Simulation summary

Q: What does DFT-PBEsol give for BeCd2Zn2Se5 in Imm2 (remark: without LO-TO splitting)?
A: The top optical phonon is 480 cm⁻¹.

Q: What does DFT-PBEsol give for Ba1 Ir2 Ni1 in R3m, no. 160 (remark: without LO-TO splitting)?
A: The top optical phonon is 242 cm⁻¹.